DFT results

| Formula | Space group | Case | Theory | Result |
|---|---|---|---|---|
| rhombohedral double perovskite Ba$_{2}$BiO$_{6}$Ta | - | -2% isotropic strain within the (0001) plane | vdW-DF2 | CBM effective mass 0.48 m_e |
| Sn2WMoSe8 | Imm2 | - | PBEsol | electronic DOS in a window of about ±0.4 eV centered on the Fermi energy 0.260 states/eV per atom |